DFT results

Formula; Space group; Case; Method; Remark; Quadrupole coupling eQVzz/h of ⁶⁹Ga [MHz]; Net spin on the atom (in its Voronoi cell) [electrons]
wurtzite gallium(III) nitride; P63mc; interstitial O atom (O_i), charge -1, spin 1/2, about Cs symmetry, nucleus: Ga with 4 N at 1.94 to 2.01 Å and 1 O at 2.11 Å, 1.94 Å from the atom with the most spin, mean of 2 alike; r2SCAN on HSE06 geometries; this charge is never the stable one; -20.7; -0.006